| Compound | Symmetry | Theory | Result |
|---|---|---|---|
| In₂Ga₂AlP₅ | Imm2 | r2SCANh | calculated electronic band gap 2.3 eV |
| Mg₂ZrSO₃ | Cm | MACE-MPA-0 (machine-learned potential) | G_VRH 40.10 GPa; polycrystalline Young's modulus (Hill) 103.1 GPa; highest Gamma-point phonon wavenumber of the calculated cell 604.3 cm^-1; ΔH_mix relative to Mg₂ZrO₄ (C2/m) and Mg₂ZrS₄ (C2/m) 70.02 meV atom⁻¹; VRH Poisson's ratio 0.285; aggregate compressional wave velocity V_P 6.252 km/s |